Simulation summary

Within r2SCAN, Y5P4S(110) surface (space group I4/m) (film thickness 12.5 Å) is found to have an E_surf of 1.35 J/m2. RhCu4Al5(101) surface (space group P4/m) (film thickness 10.9 Å) was studied in PET-MAD-S 1.6 (machine-learned potential), where its E_surf equals 1.55 J/m2. TaSn2(010) surface (space group Fddd) (film thickness 9.8 Å) was studied in r2SCAN, where its E_surf equals 1.27 J/m2. Within PBEsol, TaCrAlC(11-20) surface (space group P-6m2) (film thickness 4.5 Å) is found to have an E_surf of 2.84 J/m2. Within PET-MAD-S 1.6 (machine-learned potential), ordered In0.5Ga0.5P(110) surface (space group Pmc21) (film thickness 10.3 Å) is found to have an E_surf of 0.67 J/m2. Within r2SCAN, RuZn3(100) surface (space group I4/mmm) (film thickness 9.3 Å) is found to have an E_surf of 1.86 J/m2. Within BEEF-vdW, MnCuGa(11-20) surface (space group P-6m2) (film thickness 10.2 Å) (remark: doubtful: it includes the strain energy of another functional's geometry) is found to have an E_surf of 1.34 J/m2. RuCuAl2(110) surface (space group Fm-3m) (film thickness 8.4 Å) was studied in BEEF-vdW (remark: doubtful: it includes the strain energy of another functional's geometry), where its E_surf equals 1.45 J/m2. Within optB88-vdW, the (001) surface of NbPtGe (space group Pnma) (15.0 Å film) (remark: doubtful: it includes the strain energy of another functional's geometry) is found to have an E_surf of 1.75 J/m2. Within r2SCAN+rVV10, the (110) surface of CoNi4 (space group I4/m) (11.6 Å film) (remark: doubtful: it includes the strain energy of another functional's geometry) is found to have an E_surf of 3.03 J/m2. Within SevenNet-l3i5 (machine-learned potential), SrAuZn2Sn(100) surface (space group I4mm) (film thickness 4.4 Å) is found to have an E_surf of 0.47 J/m2. Within PBEsol, Ag5Se4(101) surface (space group I4/m) (film thickness 11.8 Å) (remark: doubtful: the cells may differ in a second way, such as a distortion that only some of them made, so their differences needn't come from the stated change) is found to have an E_surf of 0.08 J/m2.